Task: estimate the r2SCAN+rVV10 result for Ga3Te2Se (#63).
Answer: bulk modulus 27 GPa

Q: What does DFT (PBEsol) give for AgIn3 (#221)?
A: The bulk modulus is 55 GPa.

Task: estimate the r2SCAN meta-GGA result for InSnTaO6 (#149).
Answer: bulk modulus 224 GPa

Task: estimate the r2SCAN+rVV10 result for In2SiTe (#122).
Answer: bulk modulus 48 GPa

Q: What does r2SCAN meta-GGA give for Ir4Ge3Sb6Te3 (R-3)?
A: The bulk modulus is 103 GPa.

Task: estimate the r2SCAN meta-GGA result for KAg3Au2 (P6/mmm).
Answer: bulk modulus 69 GPa

Q: What does r2SCAN+rVV10 give for MoO2 (P63/mmc)?
A: The bulk modulus is 112 GPa.

Task: estimate the r2SCAN meta-GGA result for Tb4Hf3O12 (#2).
Answer: bulk modulus 178 GPa

Q: What does r2SCAN meta-GGA give for Ta2AuC (#194)?
A: The bulk modulus is 232 GPa.

Task: estimate the r2SCAN+rVV10 result for ordered BeTe0.75S0.25 (#121).
Answer: bulk modulus 68 GPa

Q: What does r2SCAN meta-GGA give for Ta5W2Mo2B2 (#65)?
A: The bulk modulus is 266 GPa.

Q: What does r2SCAN+rVV10 give for Cu2CdPtO4 (#12)?
A: The bulk modulus is 140 GPa.